[harmonic transition-state theory on RPBE//rev-vdW-DF2] reaction Mo(CH2CHCH2)Cp(CO)2* → Mo(CH2CCH2)Cp(CO)2* + H* on Mo(321) precovered with 10.8 H per nm², 1.67 nm² cell (remark: an adsorbate's ring lies on the surface, and has nearly left its metal; the barrier may be too low, as DFT didn't follow the whole path; may be too fast, as any rise to the separated fragments isn't counted; the reactant is unbound in this method, so this means little): lg(k_fwd/s⁻¹) at 200 °C = 13.0, lg(k_fwd/s⁻¹) at 300 °C = 13.1, lg(k_fwd/s⁻¹) at 400 °C = 13.1
[rev-vdW-DF2] CH₂CHCH* on SiCl-precovered Ni-terminated δ-Ni₂Si(100) (cell axes ordered b < a < c, 5.7 SiCl per nm²), 1.05 nm² cell (remark: this method missed its lab check on clean surfaces; the layer rearranges into a higher form than its reference, and a lower one may exist): formation energy ΔEf with respect to gaseous CH₄ and H₂ = 3.13 eV, ΔΔE_ads vs. clean surface (positive = weaker binding) = 0.29 eV
[HSE06] a Ga vacancy near the interface of SiO2 on the polar faces of GaN, 1.2 Å into the GaN from interface 2, the N face, (000-1), of GaN against SiO2, at a site bonded to 4 N (remark: one site in one model; this method missed its lab check): isotropic 14N hyperfine splitting constant of the atom bearing the most spin density, in the 0 charge state = 24.3 MHz
[harmonic transition-state theory on r2SCAN+rVV10//rev-vdW-DF2] the reaction AlH3(N(CH3)3)* → AlH2(N(CH3)3)* + H* on Al/Co-terminated CoAl(110) precovered with 3.3 CH2CHCH2 per nm², 0.91 nm² cell (remark: the same calculation in rev-vdW-DF2 missed its lab check on clean surfaces' barriers; the slab's lower magnetic state isn't used; may be too fast, as any rise to the separated fragments isn't counted): lg(k_fwd/s⁻¹) at 200 °C = 10.4, lg(k_fwd/s⁻¹) at 300 °C = 10.9, lg(k_fwd/s⁻¹) at 400 °C = 11.3, log10 γ (reaction probability per gas-phase collision with the surface, no blocking by the layer, 300 °C) = 0.0
[r2SCAN+rVV10] MoS₂ (6 layers) in stacking configuration AbA→BcB→CaC→AbA→BcB→AbA, sites lettered from the bottom, anions in capitals (remark: not checked against measurements): valence band maximum at the Γ point with respect to the top-surface vacuum level = -5.507 eV, VBM weight on layer 1 from the bottom = 0.00 %, VBM weight on layer 2 from the bottom = 3 %, VBM weight on layer 3 from the bottom = 13 %, VBM weight on layer 4 from the bottom = 35 %, VBM weight on layer 5 from the bottom = 39 %
[harmonic transition-state theory on RPBE//rev-vdW-DF2] the reaction Al(N(CH3)2)(iPr-amd)* → Al(iPr-amd)* + N(CH3)2* on Al-terminated NiAl(100), iPr-amd: N,N'-diisopropylacetamidinate: lg(k_fwd/s⁻¹) at 200 °C = 1.2, lg(k_fwd/s⁻¹) at 300 °C = 3.1, lg(k_fwd/s⁻¹) at 400 °C = 4.5, log10 of the reverse rate constant in s⁻¹ at 300 °C, per site at unit coverages = 2.2
[harmonic transition-state theory on r2SCAN+rVV10//rev-vdW-DF2] CHCCHCHCC* → CCHCHCC* + CH* on D0₂₃ ZrAl₃(110) (Al-terminated) (remark: the same calculation in rev-vdW-DF2 missed its lab check on barriers): lg(k_fwd/s⁻¹) at 200 °C = 1.8, lg(k_fwd/s⁻¹) at 300 °C = 3.8, lg(k_fwd/s⁻¹) at 400 °C = 5.3, log10 of the reverse rate constant in s⁻¹ at 300 °C, per site at unit coverages = 1.4
[rev-vdW-DF2] CH3CH2OH adsorbed on Ir(111) precovered with 2.5 Me-amd per nm², 1.61 nm² cell, Me-amd: N,N'-dimethylacetamidinate: longest C-H bond length in the adsorbate = 1.11 Å, internal C-C bond length of the adsorbate = 1.52 Å, C–O bond length in the adsorbate = 1.43 Å, O–H bond length in the adsorbate = 0.99 Å